DFT results

crystal; symmetry; system; method; remark; result
hexagonal Ru; P6₃/mmc, hexagonal; S substituting for Ru at the unstable stacking fault for 1/3[1̄21̄0] slip on (101̄0); PBEsol on r2SCAN geometries; "not checked against measurements; a lower structure may be missing"; "ΔE_seg (site adjacent to the fault plane, nearest position, negative = segregation favored) -0.905 eV; segregation energy at the lowest-energy site near the fault (negative = bound) -0.976 eV"
cubic Mo; Im3̄m, cubic; step edge parallel to [11̄1] between (110) terraces, obtained from the unreconstructed stepped (6 5 1̄) surface with single-layer steps and 14.1 Å terraces; PBEsol; -; "E_step(unrelaxed) − E_step(relaxed) per step period 177 meV; excess broken bonds over the flat terrace per repeat unit of the step edge (bond length ≤ 3.25 Å) 2; repeat distance along the step 2.71 angstrom; height of the surface step 2.21 angstrom"
hydroxylated α-Al₂O₃(0001) surface with 15.3 bridging OH groups per nm²; -; "band of the Si-O stretch of O bonded to two Al and Si (mixed with the skeletal bend at Si bonded to three C and O; one mode per cell) at the reacting site after the step O-H* + SiMe3Cl → O-SiMe3* + HCl, cell area 1.4 nm²"; rev-vdW-DF2; the product may have lower forms; average interatomic distance in the bonds that stretch 1.675 angstrom
surface reaction SiCl₃N(C(CH₃)(NCH₃))(CH₃)(ads) → SiCl₂N(C(CH₃)(NCH₃))(CH₃)(ads) + Cl(ads) on δ-Ni₂Si(100) (Ni termination, b < a < c setting); -; -; r2SCAN+rVV10//rev-vdW-DF2; "the same calculation in rev-vdW-DF2 missed its lab check; a lower, chelated state may have been missed; DFT didn't follow the whole path"; forward barrier Ea,fwd, referenced to the adsorbed reactant 0.32 eV
reaction TaH* + H* → Ta* + H₂* on Si-terminated TaSi₂(101̄2); -; -; harmonic transition-state theory on RPBE//rev-vdW-DF2; the surface itself rearranges; "log10(kf/s⁻¹) at 200 °C, per site at unit coverages 2.8; log10(kf/s⁻¹) at 300 °C, per site at unit coverages 4.5; log10(kf/s⁻¹) at 400 °C, per site at unit coverages 5.8"
gaseous CuCl(NH3); -; name: amminechlorocopper; PBE0-D3(BJ)//ωB97X-D3(BJ); not checked against measurements; "EA (vertical) 0.36 eV; electron affinity (adiabatic) 0.40 eV; negative-ion vertical detachment energy 0.40 eV"
F⁻-induced Si–Si bond scission in the silicon model cluster Si(SiH₃)₂(OH)–SiH₃ in water; -; no further explicit waters, etchant at 1 mol/L, associative path; r2SCAN-D4/SMD//B3LYP-D4; "this method missed its lab check; the change with temperature is unreliable; with so few waters the separated reactants lie too high, so the etchant seems too reactive"; log10(k_Eyring/s⁻¹) per bond at 80 °C with 1 mol/L etchant 8.3
dual cation-doped m-HfO₂ (P21/c) with Gd on 12.5% and Si on 6.25% of cation sites and charge-compensating vacancies on 3.12% of O sites; -; σ = 0, single SQS configuration, Hf₂₆Gd₄Si₂O₆₂; r2SCAN+rVV10; not checked against measurements; ε∞ (mean) 4.34
EI fragmentation SbH + e⁻ → H⁺ + Sb + 2e⁻ in the gas phase; -; -; r2SCAN-D4//ωB97X-D3(BJ); not checked against measurements; 0 K thermochemical limit for the reaction 16.14 eV
clean tungsten (110) surface; -; "reaction Mo(CO)6 → Mo(CO)6* (between the inhibitors) at a full inhibitor layer of 2,2,6,6-tetramethyl-3,5-heptanedione (enol) (bound by Hthd → C11H19O2* + ½ H2; 1.3 per nm²), at a gas pressure of 10 Pa, in a 1.48 nm² simulation cell"; transition-state theory on optB88-vdW//r2SCAN+rVV10; "not checked against measurements; from a constrained structure, not a true saddle; its electronic state is in doubt; the top may be a constrained point on the way into the layer; with estimated vibrations"; decadic logarithm of the rate coefficient in s⁻¹ for reaction out of the adsorbed state at 250 °C -2.1
neutral Mn atom interacting with a neutral Ag atom in vacuum; -; pair potential normalized to the Coulomb repulsion of the bare nuclei, lowest electronic state obtained; scalar-relativistic r2SCAN; not checked against measurements; "screening function at an interatomic distance of 0.6 Å 0.0364; screening function at an interatomic distance of 0.7 Å 0.0234; screening function at an interatomic distance of 0.8 Å 0.0156; screening function at an interatomic distance of 0.9 Å 0.0107; screening function at an interatomic distance of 1 Å 0.00752; screening function at an interatomic distance of 1.1 Å 0.00536"
Si2N2O; Cmc21; Cu on Si's site, charge +1, spin 2, about C1 symmetry, nucleus: Si with 1 O at 1.61 Å and 3 N at 1.70 to 1.76 Å, 3.0 Å from the atom with the most spin; HSE06; the isotropic part lacks core polarization; "isotropic hyperfine constant a(²⁹Si) 7.88 MHz; A_dip(²⁹Si) (A∥ = A_iso + 2A_dip) 0.18 MHz"